Crystal, System, Method, Remark, Mean effective coordination number of Ti, Mean bond length of Ti [Å], Mean Bader charge of Ti [e], Mean change in the bond vectors far from the dopants [Å]
"substrate-free Hf0.5Zr0.5O2 film 6 cation layers thick, cut parallel to the (111) plane of the monoclinic P21/c crystal", "Hf and Zr in alternate planes, bare, doped with 1 Ti for Hf per 49 Å² cell, dopants in the middle layers", r²SCAN+rVV10, not checked against measurements, 5.8, 2.007, 2.34, 0.01